Simulation summary

When Heusler Co$_{2}$TiSn (Fm$\bar{3}$m) is calculated with PBE+D3, the total magnetic moment per atom is 0.5 μ_B/atom. In the lab, it shows a saturation moment per atom of 0.472 μB (Heusler, L2_1).
We ran BEEF-vdW on LiCa3OsO6 (R-3c) (remark: in its own antiferromagnetic order) and found that its total magnetic moment per atom is 0.0 μ_B/atom.